Computed values

Task: estimate the r2SCAN+rVV10 result for the reaction Si-O + H2O → Si-OH + H-O of one molecule with one Si-O bond in amorphous Y2Si2O7 (at one 1.66 Å bond picked as typical, with the attacked Si bonded to 4 O, and the leaving O to 1 Si and 2 Y at angles of 99° and 126° to the bond) (remark: this method missed its lab check on reaction energies; a learned potential made the glass; other bonds change too; the search is unsure in glasses with a metal).
Answer: G(products) − G(reactants) at 25 °C with each gas at 1 bar 1.21 eV, G(products) − G(reactants) at 400 °C with each gas at 1 bar 1.86 eV and G(products) − G(reactants) at 900 °C with each gas at 1 bar 2.69 eV

Q: What does transition-state theory on optB88-vdW//r2SCAN+rVV10 give for the reaction RuO4 → RuO4* (in which the surface's Si-N bond parts) at a full inhibitor layer of 2,2,6,6-tetramethyl-3,5-heptanedione (enol) (bound by Hthd + NH2* → C11H19O2* + NH3; 1.7 per nm²), less one molecule per cell, on amorphous Si3N4 with 4.3 NH2 and 4.3 NH per nm² (1.16 nm² cell, gas at 10 Pa) (remark: not checked against measurements; from a constrained structure, not a true saddle; its edge-sharing tetrahedra may be unusually reactive; one patch of a glass that a learned potential made; the reference layer relaxed to a lower form; the slab has a lower form; with estimated vibrations)?
A: The log10(k/s⁻¹) from the adsorbed state at 250 °C is -30.5.

Task: estimate the ωB97M-V//r2SCAN+rVV10 result for ClF3 on AlN(0001), top Al atoms three-quarters NH2-terminated and one-quarter NH3-terminated (coverage 1.00 per nm², reacted: split into F2Cl (unbound) and F (on H), 1 Cl-F bond opened) (remark: not checked against measurements; the slab has an unscreened polarization field; other products may be lower).
Answer: reactive adsorption energy relative to the gas-phase molecule (negative = exothermic) -3.60 eV

Task: estimate the r2SCAN result for interstitial Ni in beta-gallia (C2/m, #12).
Answer: QTAIM charge of the Ni atom with the defect in the +4 charge state 1.60 e, QTAIM charge of the Ni atom with the defect in the +3 charge state 1.47 e, QTAIM charge of the Ni atom with the defect in the +2 charge state 1.24 e, QTAIM charge of the Ni atom with the defect in the +1 charge state 0.65 e and QTAIM charge of the Ni atom with the defect in the 0 charge state 0.20 e

Q: What does HSE06 on r2SCAN geometries give for an In atom (bonded to 6 O; 3.98 Å from the defect) at interstitial H (charge -1; as H on metal; nearest metals In at 1.9 Å, In at 2.0 Å, In at 2.8 Å, In at 2.8 Å and In at 3.1 Å) in glassy In2O3 (remark: such values missed their lab check, which had only other elements; a learned potential made the glass; usually not the lowest form at this charge; includes a lasting rearrangement of the glass)?
A: The ¹¹⁵In nuclear quadrupole coupling constant (C_Q) is 199 MHz.

Task: estimate the LC-ωPBE-D3(BJ)/SMD//B3LYP-D4 with no outer waters result for the aqueous conversion of [Ca(H3SiO4)(H2O)6]⁺ (pentagonal bipyramidal, singlet, ligand bound by 1 O, protonated at O ×3) to [Ca(H3SiO4)(H2O)7]⁺ (square antiprismatic, singlet, ligand bound by 1 O, protonated at O ×3) (balanced by liquid water; ligand, in any protonation state: silicate) (remark: not checked against measurements).
Answer: standard-state Gibbs free energy change (25 °C) 11.2 kJ/mol

Task: estimate the scalar-relativistic CCSD(T) result for the isolated neutral K–Lu diatomic system (lowest-lying state found, measured from the free-atom dissociation limit) (remark: not checked against measurements).
Answer: interaction energy at a separation of 1.6 Å 16.72 eV, interaction energy at a separation of 1.8 Å 8.935 eV, interaction energy at a separation of 2 Å 4.916 eV, interaction energy at a separation of 2.2 Å 2.790 eV, interaction energy at a separation of 2.4 Å 1.620 eV and interaction energy at a separation of 2.6 Å 0.932 eV

Task: estimate the ωB97M-V/SMD//B3LYP-D4 result for intermediate 1 for Si-N cleavage of Si(NH2)(OH)2-N(SiH3)2 (Si3N4 cluster model) by HF in aqueous solution (3 further explicit waters, etchant at 1 mol/L, associative path; at this point: adduct).
Answer: WBI of the Si–N bond to the leaving group 0.65, IAO-derived charge of the silicon center 1.86 e, charge of the departing N atom in the intrinsic atomic orbital basis -1.35 e and Wiberg bond index of the newly formed Si–F bond 0.51

Task: estimate the RPBE result for the fcc Cu(111) / bcc Mo(110) junction (listed from the bottom up, matched at 11:9 surface cells, strained by up to 1%, each crystal's close-packed rows turned from the last one's by 5°) (remark: the same calculation in r2SCAN missed its lab check; an idealized interface).
Answer: Cu/Mo work of adhesion, Cu lower and Mo upper 2.86 J/m^2

Task: estimate the PBEsol + harmonic transition-state theory on rescaled r2SCAN geometries and vibrations result for H migration by the interstitial mechanism in MoN (Pnma) (no tunneling, in the fastest direction, along [010]) (remark: not checked against measurements; most of the impurity would be trapped at vacancies, so a measured diffusivity would be lower).
Answer: log10 of the diffusion coefficient in m²/s at 100 °C -20.3, log10 of the diffusion coefficient in m²/s at 400 °C -13.9, log10 of the diffusion coefficient in m²/s at 800 °C -10.9, activation energy for diffusion from the Arrhenius slope at 400 °C 1.07 eV and base-10 logarithm of the Arrhenius prefactor for diffusion in m²/s at 400 °C -5.8

Task: estimate the ωB97M-V//r2SCAN+rVV10 result for atomic H adsorbed on amorphous HfO2 with 6.7 F per nm² (coverage of 0.84 nm⁻²) (remark: not checked against measurements; one small patch, and a learned potential made the glass; the surface is metastable, as it has a lower form).
Answer: E_ads (negative for stable adsorption) -0.66 eV and adsorption energy referenced to half a gas-phase H2 molecule 1.69 eV

Q: What does LDA on r2SCAN+rVV10 geometries give for a shorted capacitor of tetragonal (P4mm) BaTiO3 (001) between Rh-ended RhAl(001) electrodes (16 cation planes thick, ending in TiO2 below and BaO above, CsCl-type RhAl strained to fit the film, abrupt single-domain model, polarized toward the top interface, reached by spontaneous reversal from the opposite polarity) (remark: not checked against measurements; the electrode is strained by up to 5.7%; a band edge may be pinned at the Fermi level)?
A: The out-of-plane electric field in the film (negative when opposite to the polarization) is 0.4 MV/cm.

Q: What does r2SCAN+rVV10 give for a lone ruthenium atom on rhodium (111) carrying 25% of a monolayer of carbon (remark: this method missed its lab check on metal adatoms; the adatom is metastable, as it's lower once it enters or rearranges the surface; the slab's magnetism may be an artefact; the added element's arrangement is assumed)?
A: The adsorption energy relative to the free atom (negative = bound) is -7.117 eV.

Task: estimate the B2GP-PLYP-D3(BJ)//ωB97X-D3(BJ) result for H atom elimination from SnH2F2 upon gas-phase electron capture to leave the SnHF2⁻ anion (remark: not checked against measurements).
Answer: minimum energy thermochemically required for the reaction at 0 K 0.00 eV

Q: What does scalar-relativistic ωB97M-V give for an isolated pair of neutral O and Pb atoms (lowest electronic state found, head-on collision, by centre-of-mass energy) (remark: not checked against measurements)?
A: The distance of closest approach r0 at E = 300 eV is 0.724 angstrom, the distance of closest approach r0 at E = 1000 eV is 0.507 angstrom and the distance of closest approach r0 at E = 3000 eV is 0.3407 angstrom.

Q: What does r2SCAN give for B at the Ir(111)/3C-SiC(111) coincidence interface with Si-terminated SiC (one solute per 0.77 nm² of interface, lattice-matched at 4:3 surface cells with a 30° twist, mismatch strain of 1.9% and 1.9% taken up by SiC) (remark: not checked against measurements; an idealized interface, with no sites tried inside the SiC; the conductor would break within itself first; includes a transfer of charge that parted faces wouldn't have)?
A: The free-surface segregation energy from an interstitial site in bulk Ir (negative if bound), solute on the SiC fracture surface is -1.36 eV.